Calculated properties

* AlIn intermetallic [P4/mmm], (101) facet, 12.9 Å film: DFT (LDA) density of states within about 0.2 eV of the Fermi energy 0.472 states/eV per atom
* Hg2SSe [P-4m2], neutral mercury-on-sulfur antisite defect, 32-atom cell, from the pure elements: DFT (LDA) formation enthalpy 2.07 eV
* Si2CGe [Pmn21], (100) facet, 9.9 Å film: DFT-PBEsol E_vac − E_CBM 4.55 eV
* PbSnSSe [R3m]: DFT-PBE Hill shear modulus 14.86 GPa, VRH-averaged elastic modulus E 39.44 GPa, C11 76.31 GPa, C12 26.76 GPa, C13 25.41 GPa, C33 45.01 GPa
* PbMgSeTe [R3m], (11-20) facet, 4.3 Å film: DFT (r2SCAN) E_vac − E_CBM 3.16 eV
* NaSbO2 [C2/c], (001) surface, 6.6 Å film: TPSS E_vac − E_CBM 2.97 eV
* MgCd2SeTe2 [P3m1], (11-20) surface, 4.5 Å film: DFT (LDA) theoretical smallest direct gap 2.133 eV
* zirconium silicon sulfide [P4/nmm]: DFT-PBEsol (remark: doubtful: it includes the strain energy of another functional's geometry) formation energy -1.35 eV per atom
* disodium selenide, (110)-oriented slab, about 10 Å thick: DFT (r2SCAN) ionization potential 4.79 eV
* Sc3InSi4O14 [C2]: DFT-PBEsol V/N 11.6 Å³/atom
* LaRhSi3 (lanthanum rhodium silicide) [I4mm], (100) facet, 10.6 Å film: DFT (r2SCAN) workfunction 3.85 eV
* D022 niobium trialuminide [I4/mmm]: DFT-PBE density of states within about 0.4 eV of the Fermi energy 0.155 states/eV per atom